crystal  space group  system  theory  result
LiAg  P3m1, No. 156  ε_[11-20] = +3%, uniaxial  DFT-LDA  near-Fermi-level density of states (DOS, window half-width ≈ 0.2 eV) 0.343 states/eV per atom; avg. Fermi velocity v_F 9.348 10⁵ m/s
FePdNi2  Pmm2  -  PET-OMat-S (machine-learned potential)  bulk elastic modulus 137 GPa
Hf5TaC4  P-3m1, No. 164  -  DFT (PBEsol)  ρ_calc 12.84 g/cc; nearest-neighbor distance averaged over all atoms 2.214 angstrom; lattice constant a 3.228 angstrom; c 16.07 angstrom; mean bond length between the Ta site and its 6 nearest neighbours 2.264 angstrom
ordered Ti0.5Zr0.5O2  Cmmm, No. 65  -  PW91  volume per atom 12 Å³ per atom
K2GaBO4  F-43m, No. 216  -  DFT (r2SCAN)  volume per atom 13 Å³ per atom
Sc2InN3  I4/mmm  -  PET-OMat-S (machine-learned potential)  bulk elastic modulus 179 GPa
rhombohedral BiAlO3  R3c, No. 161  -  vdW-DF-C09  calculated smallest valence-to-conduction band gap at the same k-point 2.672 eV
Ru2NiAl  Fm-3m, No. 225  -  DFT (PBEsol)  lowest optical-branch frequency at the BZ center (negative for an imaginary mode) 148.3 cm⁻¹